Simulation summary

## beta-YF3-type gadolinium fluoride (010) surface, 10.4 Å film
HSE06 results
electron affinity: 1.52 eV

## α-molybdenum diboride, Se replacing B, 6.25% Se
MS1 results
density of states within about 0.4 eV of the Fermi level: 0.277 states/eV per atom

## monoclinic mercury(II) cyanamide (space group P21/c, No. 14), As replacing N (3-fold site), 1 in 16
LDA results
calculated widest gap near the Fermi level: 1.643 eV
calculated gap between filled and empty levels: 1.643 eV

## triclinic Ge8SSe2Te5 (space group P1, No. 1)
HSE06 results
calculated widest gap near the Fermi level: 0.642 eV
calculated gap between filled and empty levels: 0.642 eV

## NbCr2Se6 (space group C2/m), sheet, 1 layer
rVV10 results
cleavage energy: 0.50 J/m2

## orthorhombic MgNi6As2P2 (space group Amm2, No. 38)
HSE06 results
remark: doubtful: it includes the strain energy of another functional's geometry
energy of mixing from MgNi6As4 and MgNi6P4 in the P-6m2 structure: -3.095 meV/atom

## tetragonal MgNi2P2 (space group I4/mmm, No. 139)
r2SCAN results
density of states within about 0.4 eV of the Fermi level: 0.415 states/eV per atom

## trigonal LaYZn2In2 (space group P-3m1, No. 164)
PET-MAD-S 1.6 (machine-learned potential) results
formation energy: -0.60 eV/atom